crystal	space group	case	method	remark	electronic DOS in a window of about ±0.2 eV centered on the Fermi energy [states/eV per atom]
TaW3	Immm	(010) face, 6.7 Å film	r²SCAN+rVV10	doubtful	0.864
Rh3Sn	P63/mmc	(10-10) surface, 14.5 Å film	LDA	doubtful	0.882
MgPd6Ga8	-	(10-11) slab, about 12 Å thick (on the ordered crystal's own axes), with Al for the outermost Ga	LDA	-	0.301
Ca2Mg3Y	P4/mmm	(110) surface, 10.8 Å film	HISS	-	0.651